Computed values

RPBE run on Al1 Co1 (Pm-3m, #221), under [211] uniaxial tensile stress finished: σ_true (tension, ε = 15%) = 20.1 GPa, σ_true (tension, ε = 17.5%) = 20.4 GPa, σ_true (tension, ε = 20%) = 20.7 GPa, σ_true (tension, ε = 22.5%) = 20.8 GPa, σ_true (tension, ε = 23.8%) = 20.6 GPa, σ_true (tension, ε = 25%) = 20.0 GPa
PBEsol run on Al1 P1 (F-43m, #216), under [100] uniaxial tensile stress finished: σ_true (tension, ε = 15%) = 15.8 GPa, σ_true (tension, ε = 17.5%) = 18.6 GPa, σ_true (tension, ε = 20%) = 21.4 GPa, σ_true (tension, ε = 22.5%) = 24.0 GPa, σ_true (tension, ε = 25%) = 26.3 GPa, σ_true (tension, ε = 27.5%) = 28.2 GPa
RPBE run on O2 Sn1 (P42/mnm, #136), rutile-type structure, uniaxial tension along [100], other stresses relaxed (remark: past the first instability in r2SCAN) finished: σ_true (tension, ε = 25%) = 18.2 GPa, σ_true (tension, ε = 27.5%) = 17.9 GPa, σ_true (tension, ε = 30%) = 17.3 GPa
r²SCAN run on Ru (P63/mmc, #194), ordered alloy formed by replacing 1 out of every 16 Ru atoms with Cd, charge-neutral Ru15Cd cell with P-6m2 symmetry, under [0001] uniaxial tensile stress, remaining stresses zero (remark: run without spin, though a magnetic state lies lower at the highest stress) finished: σ_true (tension, ε = 1%) = 4.64 GPa, σ_true (tension, ε = 2.5%) = 11.1 GPa, σ_true (tension, ε = 5%) = 20.1 GPa, σ_true (tension, ε = 7.5%) = 26.1 GPa, σ_true (tension, ε = 10%) = 28.7 GPa, σ_true (tension, ε = 12.5%) = 29.8 GPa
rev-vdW-DF2 run on HfS2 (P-3m1), 1T polytype, in tension along [2-1-10], other stresses relaxed (remark: past the first instability in r2SCAN+rVV10) finished: σ_true (tension, ε = 25%) = 17.3 GPa
PBEsol run on Cu (Fm-3m, #225), ordered alloy formed by replacing 1 out of every 16 Cu atoms with As, Cu15As, no net charge, symmetry Im-3m, stretched along [110], other stresses zero finished: σ_true (tension, ε = 10%) = 4.33 GPa
RPBE run on N1 Ti1 (Fm-3m, #225), ordered alloy formed by replacing 1 out of every 8 Ti atoms with V, neutral Ti7VN8 cell of symmetry Fm-3m, in tension along [100], other stresses relaxed finished: σ_true (tension, ε = 1%) = 4.61 GPa, σ_true (tension, ε = 2.5%) = 10.6 GPa, σ_true (tension, ε = 5%) = 18.4 GPa, σ_true (tension, ε = 7.5%) = 23.9 GPa, σ_true (tension, ε = 10%) = 27.0 GPa, σ_true (tension, ε = 12.5%) = 28.1 GPa
r²SCAN run on C1 W1 (P-6m2, #187), structure type WC, uniaxial strain ⊥ (0001), laterally clamped finished: σ_true (tension, ε = 1.2%) = 11.6 GPa, σ_true (tension, ε = 3%) = 27.4 GPa, σ_true (tension, ε = 6%) = 49.8 GPa, σ_true (tension, ε = 9%) = 67.9 GPa, σ_true (tension, ε = 12%) = 82.3 GPa